compound	functional	remark	log10 of the compensating charge concentration in cm⁻³
WS2, doped with 10^20.7 cm⁻³ Nb, grown at 1100 °C with anion share 0.8	VASP (PBEsol)	an upper limit	12
Ge:Ga (N_Ga = 10^20.03 cm⁻³, T_growth = 850 °C)	VASP (PBEsol)	an upper limit	12
Cu2O:Na ([Na] = 10^18 cm⁻³, growth temperature 865 °C, anion share 1)	HSE06 defect energies in mass-action equilibrium	-	13.96
Mg-doped CuGaO2 (10^20.5 cm⁻³) grown at 350 °C with an anion share of 0.5 and a Cu share of 1	our DFT code (r2SCAN)	an upper limit	12
WSe2, doped with 10^20.64 cm⁻³ Ta, grown at 1000 °C with anion share 0.6	VASP (PBEsol with hybrid band edges)	an upper limit	12